Simulation summary

reaction Ru(PhEt)(chd)* → Ru(chd)* + PhEt* on Ru(0001), PhEt: ethylbenzene, chd: 1,3-cyclohexadiene by r²SCAN+rVV10//rev-vdW-DF2 (remark: this method puts whole depositions too far uphill) → ΔEr (each adsorbed species calculated separately) -2.62 eV